Crystal; Space group; System; Functional; Remark; Result
ZrO2; Pca21; Au on Zr's site; DD-RSH-CAM; -; "zero phonon line (hole capture at charge -2) 3.24 eV; relaxation energy (hole capture at charge -2) 1.32 eV; mean phonon energy (hole capture at charge -2) 62 meV; lower bound on the Huang Rhys factor (hole capture at charge -2) 21.5; classical barrier to nonradiative capture (hole capture at charge -2) 0.69 eV; emission peak if radiative (hole capture at charge -2) 1.91 eV"
GaInO4Zn; R3m, no. 160; barium-for-gallium substitution; hybrid DFT (HSE06); not checked against measurements; "zero phonon line (electron capture at charge 0) 1.81 eV; relaxation energy (electron capture at charge 0) 1.01 eV; mean phonon energy (electron capture at charge 0) 47 meV; lower bound on the Huang Rhys factor (electron capture at charge 0) 21.7; classical barrier to nonradiative capture (electron capture at charge 0) 0.16 eV; emission peak if radiative (electron capture at charge 0) 0.80 eV"
HfO4Zr; Cmmm, no. 65; aluminum-for-hafnium substitution; DD-RSH-CAM; this method missed its lab check on levels; "zero phonon line (electron capture at charge 0) 4.82 eV; relaxation energy (electron capture at charge 0) 1.75 eV; mean phonon energy (electron capture at charge 0) 53 meV; lower bound on the Huang Rhys factor (electron capture at charge 0) 33.0; classical barrier to nonradiative capture (electron capture at charge 0) 1.34 eV; emission peak if radiative (electron capture at charge 0) 3.07 eV"
monoclinic HfO2; P21/c, no. 14; lanthanum-for-hafnium substitution; r2SCAN with HSE06 band edges + a polaron self-interaction correction; "a charge may not be stable; this method missed its lab check on levels"; "zero phonon line (electron capture at charge 0) 4.89 eV; relaxation energy (electron capture at charge 0) 1.23 eV; mean phonon energy (electron capture at charge 0) 54 meV; lower bound on the Huang Rhys factor (electron capture at charge 0) 22.7; classical barrier to nonradiative capture (electron capture at charge 0) 2.71 eV; emission width at 300 K (electron capture at charge 0) 0.69 eV"
Al7InN8; Cm, no. 8; iron-for-aluminum substitution, an ordered alloy, on the 2a site with 4 N neighbours at a mean 1.91 Å; DD-RSH-CAM; this method missed its lab check on levels; "zero phonon line (hole capture at charge -1) 3.74 eV; relaxation energy (hole capture at charge -1) 0.79 eV; mean phonon energy (hole capture at charge -1) 81 meV; lower bound on the Huang Rhys factor (hole capture at charge -1) 9.8; classical barrier to nonradiative capture (hole capture at charge -1) 2.76 eV; emission peak if radiative (hole capture at charge -1) 2.95 eV"
CuAu-ordered AlAs2Ga; -; tungsten-for-aluminum substitution, an ordered alloy; DD-RSH-CAM; -; "zero phonon line (hole capture at charge 0) 1.18 eV; relaxation energy (hole capture at charge 0) 0.09 eV; emission peak if radiative (hole capture at charge 0) 1.09 eV; emission width at 300 K (hole capture at charge 0) 0.16 eV"
cubic AsB; -; hafnium-for-boron substitution; hybrid DFT (HSE06); this method missed its lab check on levels; "zero phonon line (hole capture at charge 0) 1.38 eV; relaxation energy (hole capture at charge 0) 0.56 eV; mean phonon energy (hole capture at charge 0) 20 meV; classical barrier to nonradiative capture (hole capture at charge 0) 0.30 eV; emission peak if radiative (hole capture at charge 0) 0.82 eV; emission width at 300 K (hole capture at charge 0) 0.41 eV"
Pb2ZrTiO6; R3m; S on O's site, on the 9b site with 1 Ti + 1 Zr neighbours at a mean 2.05 Å; r2SCAN with HSE06 band edges; an unsure finite-size correction; "zero phonon line (electron capture at charge +6) 2.48 eV; relaxation energy (electron capture at charge +6) 0.58 eV; mean phonon energy (electron capture at charge +6) 60 meV; lower bound on the Huang Rhys factor (electron capture at charge +6) 9.6; classical barrier to nonradiative capture (electron capture at charge +6) 1.57 eV; emission width at 300 K (electron capture at charge +6) 0.48 eV"
4H-CSi; -; tantalum-for-carbon substitution, on the 2a site with 4 Si neighbours at a mean 1.89 Å; r2SCAN with HSE06 band edges; -; "zero phonon line (electron capture at charge +2) 1.78 eV; relaxation energy (electron capture at charge +2) 0.42 eV; mean phonon energy (electron capture at charge +2) 57 meV; classical barrier to nonradiative capture (electron capture at charge +2) 1.10 eV; emission width at 300 K (electron capture at charge +2) 0.41 eV"
cubic AlAs; -; ruthenium interstitial; hybrid DFT (HSE06); "a lower state may be missing; this method missed its lab check on levels"; "zero phonon line (electron capture at charge +1) 1.11 eV; relaxation energy (electron capture at charge +1) 0.24 eV; mean phonon energy (electron capture at charge +1) 29 meV; lower bound on the Huang Rhys factor (electron capture at charge +1) 8.2; classical barrier to nonradiative capture (electron capture at charge +1) 0.78 eV; emission peak if radiative (electron capture at charge +1) 0.87 eV"
molybdenite (MoS2); P63/mmc, no. 194; tungsten interstitial; hybrid DFT (HSE06); "a lower state may be missing; a charge may not be stable; this method missed its lab check on levels"; "zero phonon line (hole capture at charge +1) 0.78 eV; relaxation energy (hole capture at charge +1) 0.06 eV; emission peak if radiative (hole capture at charge +1) 0.73 eV; emission width at 300 K (hole capture at charge +1) 0.13 eV"
BN; F-43m; Ti on B's site; hybrid DFT (HSE06); this method missed its lab check on levels; "zero phonon line (hole capture at charge 0) 3.25 eV; relaxation energy (hole capture at charge 0) 0.50 eV; mean phonon energy (hole capture at charge 0) 132 meV; lower bound on the Huang Rhys factor (hole capture at charge 0) 3.8; classical barrier to nonradiative capture (hole capture at charge 0) 3.79 eV; emission peak if radiative (hole capture at charge 0) 2.75 eV"